Computed values

## SnGa4ZnBeGeP8 in P-421m
G0W0 from r²SCAN (with r²SCAN's spin-orbit coupling added) results
calculated smallest direct gap from G0W0 with spin-orbit coupling: 1.84 eV
calculated G₀W₀+SOC gap difference Eg(direct) − Eg(fundamental): 0.00 eV

## Nb2LuRb3O8 in P-3m1
G0W0 from r²SCAN (with r²SCAN's spin-orbit coupling added) results
calculated smallest direct gap from G0W0 with spin-orbit coupling: 6.88 eV
calculated G₀W₀+SOC gap difference Eg(direct) − Eg(fundamental): 0.05 eV

## Be3Ga8GeSi2B2As16 in P-4
G0W0 from r²SCAN (with r²SCAN's spin-orbit coupling added) results
calculated smallest direct gap from G0W0 with spin-orbit coupling: 1.43 eV

## A-type yttrium sesquioxide in P-3m1
G0W0 from r²SCAN (with r²SCAN's spin-orbit coupling added) results
calculated smallest direct gap from G0W0 with spin-orbit coupling: 6.51 eV
calculated G₀W₀+SOC gap difference Eg(direct) − Eg(fundamental): 0.18 eV

## CdSrAsF in P4/nmm
G0W0 from r²SCAN (with r²SCAN's spin-orbit coupling added) results
calculated smallest direct gap from G0W0 with spin-orbit coupling: 1.88 eV
calculated G₀W₀+SOC gap difference Eg(direct) − Eg(fundamental): 0.00 eV

## Nb2ScCs3O8 in P-3m1
G0W0 from r²SCAN (with r²SCAN's spin-orbit coupling added) results
calculated smallest direct gap from G0W0 with spin-orbit coupling: 6.84 eV
calculated G₀W₀+SOC gap difference Eg(direct) − Eg(fundamental): 0.11 eV

## calcium tetrafluoroborate (Ca(BF4)2) in P4/nnc
G0W0 from r²SCAN results
calculated smallest direct gap from G0W0 with spin-orbit coupling: 13.67 eV
calculated G₀W₀+SOC gap difference Eg(direct) − Eg(fundamental): 0.00 eV

## Y2O6 in R-3c
G0W0 from r²SCAN (with r²SCAN's spin-orbit coupling added) results
calculated smallest direct gap from G0W0 with spin-orbit coupling: 6.49 eV
calculated G₀W₀+SOC gap difference Eg(direct) − Eg(fundamental): 0.09 eV